When Ag2Ga2SeS3 (C2) is calculated with r2SCAN, the binding energy of a hydrogen-like donor is 26.0 meV, the orbital radius of a hydrogen-like donor is 29.2 Å and the static permittivity that screens a point charge is 9.5.
We ran r2SCAN on RbLaO2 (R-3m) and found that its binding energy of a hydrogen-like donor is 56.37 meV, its orbital radius of a hydrogen-like donor is 7.3 Å and its static permittivity that screens a point charge is 17.9.
We ran r2SCAN on cubic double perovskite Ba2ZnWO6 and found that its binding energy of a hydrogen-like donor is 47.1 meV, its orbital radius of a hydrogen-like donor is 4.8 Å and its static permittivity that screens a point charge is 32.3.
We ran r2SCAN+rVV10 on Si3As4 (I-42m) and found that its binding energy of a hydrogen-like donor is 29.9 meV, its orbital radius of a hydrogen-like donor is 16.9 Å and its static permittivity that screens a point charge is 14.1.
We ran r2SCAN on Al2Si2O7 (C2/c) and found that its binding energy of a hydrogen-like donor is 198.1 meV, its orbital radius of a hydrogen-like donor is 5.9 Å and its static permittivity that screens a point charge is 6.3.
We ran r2SCAN on Ba4SrSn5O15 (P4/mmm) and found that its binding energy of a hydrogen-like donor is 7.1 meV, its orbital radius of a hydrogen-like donor is 45.9 Å and its static permittivity that screens a point charge is 22.3.
When MgCdO2 (R-3m) is calculated with r2SCAN, the binding energy of a hydrogen-like donor is 20.4 meV, the orbital radius of a hydrogen-like donor is 24.3 Å and the static permittivity that screens a point charge is 14.4.
When KGe2N3 (Cmc21) is calculated with r2SCAN, the binding energy of a hydrogen-like donor is 40.1 meV, the orbital radius of a hydrogen-like donor is 18.1 Å and the static permittivity that screens a point charge is 9.9.
We ran r2SCAN+rVV10 on ZnInAsTe (R3m) and found that its binding energy of a hydrogen-like donor is 4.5 meV, its orbital radius of a hydrogen-like donor is 124.2 Å and its static permittivity that screens a point charge is 12.9.
We ran r2SCAN+rVV10 on Na2HgSiTe4 (I-42m) and found that its binding energy of a hydrogen-like donor is 11.1 meV, its orbital radius of a hydrogen-like donor is 35.3 Å and its static permittivity that screens a point charge is 18.3.
When InAsSe (Pnma) is calculated with r2SCAN+rVV10, the binding energy of a hydrogen-like donor is 21.3 meV, the orbital radius of a hydrogen-like donor is 26.3 Å and the static permittivity that screens a point charge is 12.5.
We ran r2SCAN on Tl2SnO3 (Pnma) and found that its binding energy of a hydrogen-like donor is 14.7 meV, its orbital radius of a hydrogen-like donor is 25.5 Å and its static permittivity that screens a point charge is 19.2.
We ran r2SCAN+rVV10 on β-CsBiS2 and found that its binding energy of a hydrogen-like donor is 77.4 meV, its orbital radius of a hydrogen-like donor is 6.57 Å and its static permittivity that screens a point charge is 15.1.
When Sr14Sn3As12 (R3) is calculated with r2SCAN+rVV10, the binding energy of a hydrogen-like donor is 50.7 meV, the orbital radius of a hydrogen-like donor is 7.3 Å and the static permittivity that screens a point charge is 19.9.
When MgBe2As2 (P-3m1) is calculated with r2SCAN+rVV10, the binding energy of a hydrogen-like donor is 15.1 meV, the orbital radius of a hydrogen-like donor is 27.2 Å and the static permittivity that screens a point charge is 17.4.
When petedunnite (CaZnSi2O6) (C2/c) is calculated with r2SCAN, the binding energy of a hydrogen-like donor is 97.7 meV, the orbital radius of a hydrogen-like donor is 8.2 Å and the static permittivity that screens a point charge is 9.2.